Simulation summary

| compound | space group | system | theory | Seebeck coefficient at 600 K (doping 1e+18 per cm³) [μV/K] | Seebeck coefficient at 600 K (doping 1e+19 per cm³) [μV/K] | Seebeck coefficient at 600 K (doping 1e+20 per cm³) [μV/K] | Seebeck coefficient at 600 K (doping 1e+21 per cm³) [μV/K] |
|---|---|---|---|---|---|---|---|
| O2RbSc | #166 | free carriers (electrons) | r²SCAN + spin-orbit coupling | -633 | -435 | -242 | -85 |
| F6SnZn2 | #162 | holes | r²SCAN + spin-orbit coupling | 669 | 472 | 278 | 118 |